PBE0-D3(BJ)//ωB97X-D3(BJ) predicts that the gas-phase dissociation GeF(hmds) → Ge(hmds) + F (hmds: bis(trimethylsilyl)amido) (remark: not checked against measurements) has a bond dissociation energy at 0 K of 5.39 eV. ωB97M-V//ωB97X-D3(BJ) gives the gas-phase dissociation B(NH2)(NHtBu)2 → B(NH2)(NHtBu) + NHtBu (remark: not checked against measurements) a bond dissociation energy at 0 K of 5.04 eV. B2GP-PLYP-D3(BJ)//ωB97X-D3(BJ) predicts that the gas-phase dissociation SbMe2(NEtMe) → SbMe(NEtMe) + CH3 (remark: not checked against measurements) has a bond dissociation energy at 0 K of 2.37 eV. r2SCAN-D4//ωB97X-D3(BJ) predicts that the gas-phase dissociation ScH(NMe2)2 → ScH(NMe2) + NMe2 (remark: not checked against measurements) has a bond dissociation energy at 0 K of 3.68 eV. ωB97M-V//ωB97X-D3(BJ) predicts that the gas-phase dissociation Cu(acac)(thf) → Cu(thf) + acac (acac: acetylacetonato, thf: tetrahydrofuran) (remark: not checked against measurements) has a bond dissociation energy at 0 K of 3.99 eV. ωB97M-V//ωB97X-D3(BJ) gives the gas-phase dissociation BMe2(OPh) → BMe2 + OPh (remark: not checked against measurements) a bond dissociation energy at 0 K of 5.10 eV. PBE0-D3(BJ)//ωB97X-D3(BJ) predicts that the gas-phase dissociation MgCp(NHtBu) → Mg(NHtBu) + Cp (remark: not checked against measurements) has a bond dissociation energy at 0 K of 3.46 eV. ωB97M-V//ωB97X-D3(BJ) gives the gas-phase dissociation TiCl3(hfac) → TiCl3 + hfac (hfac: hexafluoroacetylacetonato) (remark: not checked against measurements) a bond dissociation energy at 0 K of 3.52 eV. PBE0-D3(BJ)//ωB97X-D3(BJ) predicts that the gas-phase dissociation SeCl(NEt2) → SeCl + NEt2 (remark: not checked against measurements) has a bond dissociation energy at 0 K of 2.26 eV. B2GP-PLYP-D3(BJ)//ωB97X-D3(BJ) gives the gas-phase dissociation SbH(tBu)2 → SbH(tBu) + tBu (remark: not checked against measurements) a bond dissociation energy at 0 K of 2.02 eV. PBE0-D3(BJ)//ωB97X-D3(BJ) gives Cr(CO)4(PH3)(g) dissociating to Cr(CO)3(PH3)(g) and CO(g) (remark: not checked against measurements) a bond dissociation energy at 0 K of 1.84 eV.